Computed values

PET-MAD-S 1.6 (machine-learned potential) predicts that a neutral carbon vacancy defect in orthorhombic CSi3 [Fmm2] (32-atom host supercell, C-rich regime) has a ΔEf of 0.95 eV. r2SCAN predicts that a neutral zinc antisite on the mercury site (next to 1 S and 3 Se) in trigonal Zn2Hg2S3Se [P3m1] (32-atom cell, μi = μi(pure element)) has a ΔEf of -1.54 eV. PBE gives a neutral tantalum vacancy defect in orthorhombic VTaTi2Si4 [Pmm2] (32-atom cell, μi = μi(pure element)) a ΔEf of 1.58 eV. PET-OMAD-S (machine-learned potential) gives neutral interstitial nitrogen in hexagonal hafnium mononitride (HfN) [P63/mmc] (36-atom host supercell, N-rich regime) a ΔEf of 2.97 eV.